First-principles data

HSEsol run on rock-salt lead selenide [No. 225], neutral Se monovacancy (V_Se), simulation box of 32 atoms finished: net spin moment of the cell = 0.000 μB, largest spin moment on one atom = 0.000 μB
rMS-RPBEl run on CaCrP2O7 [P-1], neutral Ca-on-Cr antisite, 44-atom cell (remark: not the ground state) finished: net spin moment of the cell = 12 μB, largest spin moment on one atom = 3.727 μB
GGA-PBEsol run on β-calcium nitride, Bi-for-Ca substitution (Bi_Ca), 1 of 18 replaced finished: net spin moment of the cell = 1 μB, largest spin moment on one atom = 0.107 μB
r2SCAN+rVV10 run on tavorite LiFeSO4F [No. 2], vanadium-for-S substitution, 1 of 4 replaced (remark: doubtful) finished: net spin moment of the cell = 0.074 μB, largest spin moment on one atom = 3.701 μB
r²SCAN run on ScCu2O4 [C2/c], La substituting for Sc, 1 in 4 finished: net spin moment of the cell = 3.999 μB
HSE run on RbMg4Sb3 [P4/mmm], neutral Sb vacancy (8-fold site), 32-atom cell (remark: doubtful) finished: net spin moment of the cell = 0.500 μB, largest spin moment on one atom = 0.007 μB
TASK run on HfZr3S4Se4 [No. 1], neutral Se monovacancy (V_Se) (site 4 of 4), simulation box of 24 atoms (remark: doubtful) finished: net spin moment of the cell = 1.93 μB
B1WC run on Ga5Al2P4Sb3 [Cm], Ge substituting for Sb (site 2 of 3), 1 in 9 (remark: doubtful) finished: net spin moment of the cell = 0.000 μB, largest spin moment on one atom = 0.001 μB
DFT-LDA run on CsGeO6I [No. 149], neutral interstitial H atom (H_i), simulation box of 27 atoms finished: net spin moment of the cell = 0.998 μB, largest spin moment on one atom = 0.163 μB
PBEsol+SOC run on Mg2SiO4 (magnesium orthosilicate) [No. 164], Mn-for-Si substitution (Mn_Si), 1 of 6 replaced finished: net spin moment of the cell = 2.999 μB, largest spin moment on one atom = 2.511 μB, largest orbital moment on one atom, in size = 0.033 μB
r²SCAN run on RbCN4HO [No. 2], P-for-C substitution (P_C), 1 of 6 replaced finished: net spin moment of the cell = 1 μB, largest spin moment on one atom = 0.145 μB
RS-DDH run on In3Al5P6As2 [Pm], Hg substituting for In (site 2 of 3), 1 in 6 (remark: doubtful) finished: net spin moment of the cell = 0.000 μB, largest spin moment on one atom = 0.000 μB
r2SCAN+D3(BJ) run on In5Ga3P5Sb3 [No. 1], Ru-for-Ga substitution (Ru_Ga) (site 2 of 3), 1 of 6 replaced (remark: doubtful: the moment doesn't fit the electron count, so bands are partly filled on this k-mesh) finished: net spin moment of the cell = 0.889 μB, largest spin moment on one atom = 0.398 μB
HSE06+D3(BJ) run on WMo2VS8 [No. 156], Br-for-S substitution (Br_S) (site 4 of 8), 1 of 24 replaced finished: net spin moment of the cell = 1.979 μB, largest spin moment on one atom = 0.715 μB
MS-PBEl run on Ba3Hf2O7 [No. 139], Sc-for-Hf substitution (Sc_Hf), 1 of 4 replaced (remark: doubtful: the cell isn't fully relaxed) finished: net spin moment of the cell = 1 μB, largest spin moment on one atom = 0.223 μB
optB88-vdW run on InAlAsSb [No. 160], neutral Al monovacancy (V_Al), simulation box of 28 atoms (remark: doubtful) finished: net spin moment of the cell = 0.001 μB, largest spin moment on one atom = 0.000 μB